compound  case  method  remark  kinetic energy of the departing fragment along the normal (at 14.8 fs) [eV]  kinetic energy of the departing fragment along the normal (at 31.3 fs) [eV]  kinetic energy of the departing fragment along the normal (at 50.8 fs) [eV]  kinetic energy of the departing fragment along the normal (at 74.8 fs) [eV]  kinetic energy of the departing fragment along the normal (at 104.8 fs) [eV]  kinetic energy of the departing fragment along the normal (at 136.3 fs) [eV]
aminated monoclinic HfO2(001), with 3.8 bridging NH2 and 3.8 bridging OH per nm², then modified (added HCl: 5.7 per nm²)  recoil ejection of NH4 from the surface, kick along the outward normal to the group NH4 as a whole, which has no covalent bonds to the surface and whose N lies 0.54 Å below the highest atom, 1.06 nm² cell at 0 K, one trajectory after a recoil of 1.122 eV, the departing fragment being the kicked atoms with any ligands that hung on them, less any that have broken away  r2SCAN molecular dynamics  may be off, as the trajectory didn't conserve energy well  1.00  0.77  0.52  0.29  0.27  0.19